First-principles data

- gaseous BBr3(NHMe2): PBE0-D3(BJ) electric dipole moment 6.40 D, E(HOMO) -7.28 eV, calculated E_gap (HOMO-LUMO) 6.59 eV, zero-point correction 272.5 kJ mol⁻¹, S°_298 420 J/(mol K), wavenumber of the strongest IR-active mode in the harmonic approximation 705 cm-1